First-principles data

wurtzite aluminum nitride, N–Sc complex (N(i)–Sc(Al)), charge 0, spin 1/2, about Cs symmetry, nucleus: Al with 5 N at 1.88 to 2.03 Å, 2.01 Å from the atom with the most spin by DD-PBE0 on HSE06 geometries → ²⁷Al nuclear quadrupole coupling constant (NQCC) 11.6 MHz, net spin within the atom's Voronoi cell 0.021 electrons